First-principles data

HSE12 gives BaGaSi (space group P-6m2) a volume per atom of 27 Å³/atom. PBEsol predicts that Cd6S5Te (space group P3m1) has a volume per atom of 26 Å³/atom. MEAM (force field) gives NiAl3 (space group P-1) a volume per atom of 14 Å³/atom. rSCAN gives NaAlAsH (space group P6_3mc) (at 12 GPa) a volume per atom of 15 Å³/atom.